DFT results

crystal, case, functional, remark, result
gaseous tris(acetylacetonato)aluminium (Al(acac)3), "C atom (bonded to O and 2 C; one of 6 alike), one molecule in free space", HSE06 ΔSCF on r2SCAN+rVV10 geometries, "its lab check passed, but lacked some of these elements", C 1s core-electron binding energy (CEBE) relative to vacuum after calibration to a single measured line 292.31 eV; E_B(C 1s) − E_B(C 1s of C bonded to 4 H in gas-phase CH4) 1.47 eV
pristine Cu(111), "C atom (bonded to F, and to 3 Cu of the surface) of intact adsorbed CF, adsorbed at a surface density of 1.14 × 10¹⁴ per cm²", RPBE ΔSCF on r2SCAN+rVV10 geometries, "its lab check passed, but had no case like this", "C 1s BE (vs. E_F, one-point calibration to experiment) 284.64 eV"